- amorphous Al2O3 on β-Ga2O3(-201), O atom (bonded to 3 Al at 1.77 to 1.83 Å; 4.0 Å from the defect's centre; 3.0 Å into the amorphous Al2O3 from the interface) at an O vacancy (charge +2; 2.6 Å into the amorphous Al2O3 from the interface) in a stack: HSE06 (remark: one small model of the interface; the glass has partly ordered; includes a wider rearrangement of the stack) intrinsic-atomic-orbital (IAO) charge of O (ground state) -0.89 e
- SiO2/Si0.5Ge0.5(001) strained to Si, O atom (bonded to 2 Si at 1.62 to 1.64 Å with an angle of 132°; 3.1 Å from the defect's centre; 2.9 Å into the amorphous SiO2 from the interface) at an O vacancy (charge 0; 0.2 Å into the Si0.5Ge0.5 from the interface) in a stack: HSE06 (remark: one small model of the interface; the alloy is an ordered stand-in) intrinsic-atomic-orbital (IAO) charge of O (ground state) -0.92 e
- amorphous HfO2 on amorphous Al2O3, O atom (bonded to 4 Hf at 2.11 to 2.59 Å; 4.5 Å from the defect's centre; 3.4 Å into the amorphous HfO2 from the other interface) at an O vacancy (charge +1; spin moment 1 μB; 4.1 Å into the amorphous HfO2 from the interface) in a stack: HSE06 (remark: one small model of the interface; includes a wider rearrangement of the stack) intrinsic-atomic-orbital (IAO) charge of O (ground state) -0.80 e
- Si(001) with an overlayer of SiO2, O atom (bonded to 2 Si at 1.64 to 1.65 Å with an angle of 136°; 3.5 Å from the defect's centre; 0.2 Å into the amorphous SiO2 from the interface) at a Si dangling bond (backed by three Si, a centre of the Pb family) (charge -1; 0.8 Å into the Si from the interface) in a stack: HSE06 (remark: one small model of the interface) intrinsic-atomic-orbital (IAO) charge of O (ground state) -0.90 e
- bilayer of a-HfO2 on top of a-InGaZnO4, O atom (bonded to 1 H at 0.97 Å, 1 Zn at 2.01 Å and 1 In at 2.10 Å; bonded to the added H; 6.7 Å into the amorphous InGaZnO4 from the interface) at interstitial H (charge +1; 6.8 Å into the amorphous InGaZnO4 from the interface) in a stack: HSE06 (remark: one small model of the interface) intrinsic-atomic-orbital (IAO) charge of O (ground state) -0.89 e
- HfO2 (monoclinic, (001) orientation) on SiO2 (amorphous), O atom (bonded to 3 Hf at 2.02 to 2.09 Å; 2.5 Å from the defect's centre; 3.3 Å into the monoclinic HfO2 from the interface) at an O vacancy (charge -1; spin moment 1 μB; 2.5 Å into the monoclinic HfO2 from the interface) in a stack: HSE06 (remark: one small model of the interface) intrinsic-atomic-orbital (IAO) charge of O (ground state) -0.71 e
- SiO2 on 4H-SiC(1-100), O atom (bonded to 1 C at 1.44 Å and 1 Si at 1.62 Å with an angle of 122°; 2.6 Å from the defect's centre; 1.0 Å into the amorphous SiO2 from the interface) at a Si dangling bond (backed by three C) (charge 0; spin moment 1 μB; 0.4 Å into the 4H-SiC from the interface) in a stack: HSE06 (remark: one small model of the interface) intrinsic-atomic-orbital (IAO) charge of O (ground state) -0.66 e